PBEsol gives neutral antisite Cr on the Al sublattice (Cr_Al) (next to 12 Al) in CrAl7 (Fm-3m) (32-atom cell) a density of states within about 0.4 eV of the Fermi level of 0.493 states/eV per atom, a spin polarisation near the Fermi level of -2.04 % and a largest spin moment on one atom of 2.800 μB.
PBEsol predicts that neutral antisite Co on the Si sublattice (Co_Si) in TiCoSi (P4/nmm) (24-atom cell, from the pure elements) has a defect formation energy of 2.40 eV.
optB88-vdW predicts that Ca3ZnAl3Ge2 (P-62m) has an energy of formation of -0.52 eV/atom.
PBEsol gives the (111) Cs2PoI6 surface (Fm-3m) (13.5 Å film) a surface energy of 0.06 J/m2.
MS-PBEl gives the (100) surface of CePdAl3 (I4mm) (8.5 Å film) a work function of 3.94 eV.
DD-r²SCANH predicts that SrPb2SnTe4 (P4/mmm) has a calculated band gap of 1.10 eV.
HISS predicts that a two-dimensional (2D) nanosheet of InGaSe2 (Pmm2) (1 layer) has an ionization energy of 6.59 eV.
MACE-MPA-0 (machine-learned potential) gives a neutral missing Se atom (v_Se) in a sheet of nickel diselenide (36-atom cell, Se-rich) a defect formation energy of 0.76 eV.
r2SCAN predicts that MnCo2Ge (I4/mmm) has a bulk modulus of 211 GPa.
r2SCAN gives the (010) Pt5Ni surface (Cmmm) (5.8 Å film) a surface energy of 1.88 J/m2.
r2SCAN predicts that the (010) Ba2Cu2BiS5 surface (C2/m) (6.0 Å film) has a mean distance to the nearest neighbour of 2.476 Å, a distance between the film's outermost nuclei of 4.453 Å and a shortest distance between two atoms of 2.182 Å.
WC predicts that Zr3Ge2 (P4/mbm) has an energy of formation of -0.90 eV/atom.
PBEsol predicts that the (110) ScPt2In surface (Fm-3m) (6.9 Å film) has a surface energy of 1.25 J/m2.
PBEsol gives La4Y6PdPt3 (P1) a mean distance from Pd to its 7 nearest neighbours of 2.951 Å.
MACE-MPA-0 (machine-learned potential) gives a neutral missing Se atom (v_Se) in shandite-type Co3Sn2Se2 (28-atom cell, from the pure elements) a defect formation energy of 1.70 eV.
r2SCAN predicts that MgYPd5AsP (P4mm) has a volume of 16.4 Å³/atom.
vdW-DF3-opt1 predicts that Ti2V3C4 (C2/m) has a density of states within about 0.2 eV of the Fermi level of 0.436 states/eV per atom.
r²SCAN+rVV10 gives the (100) MnPdNiGa surface (I-4m2) (5.7 Å film) a density of states within about 0.2 eV of the Fermi level of 0.555 states/eV per atom, a spin polarisation near the Fermi level of -19.82 % and a largest spin moment on one atom of 4.348 μB.
LDA predicts that a neutral missing Pb atom (v_Pb) (site 3 of 3) in Pb3SnS4 (P2_1/m) (32-atom cell) has a net spin moment of the cell of 0.000 μB and a largest spin moment on one atom of 0.000 μB.
PBEsol predicts that RbLiBr2 (P4/nmm) has a mean electron mass of 0.36 m_e.
HSE06 gives the (0001) Ti2TaMo2 surface (R-3m) (13.9 Å film) a density of states within about 0.2 eV of the Fermi level of 0.858 states/eV per atom.
r2SCAN gives a Mn atom occupying a Cr lattice site (Mn_Cr) in CrRh7 (Fm-3m) (1 in 4) a density of states within about 0.4 eV of the Fermi level of 1.096 states/eV per atom, a spin polarisation near the Fermi level of 16.35 % and a largest spin moment on one atom of 4.026 μB.
MVS gives a Pb atom occupying a Si lattice site (Pb_Si) (site 2 of 3) in a sheet of Ge2Si3C5 (1 in 12) (remark: doubtful) a work function of 4.82 eV.
PBEsol predicts that CaIrGa4 (Pmma) has a density of states within about 0.4 eV of the Fermi level of 0.252 states/eV per atom.